Ba7Cl4CoO21V6 (Cmcm) by r2SCAN+U (remark: the magnetic order is undecided) → total magnetic moment per atom 0.08 μ_B/atom
CuO32Sr16Zr7 (P2/m) by r2SCAN0 → enthalpy of formation -3.22 eV/atom